Task: estimate the r²SCAN molecular dynamics result for the recoil ejection of O from the surface of initially bare Ru(0001), then modified (added O: 1.3 per nm²) (kick along the outward normal to the O atom, which has 3 O-Ru bonds to the surface and is outermost, 0.76 nm² cell at 0 K) (remark: not checked against measurements).
Answer: outward kinetic energy of the emitted oxygen atom far from the surface, estimated for a recoil of 6.549 eV 0.19 eV and outward kinetic energy of the emitted oxygen atom far from the surface, estimated for a recoil of 8.959 eV 2.66 eV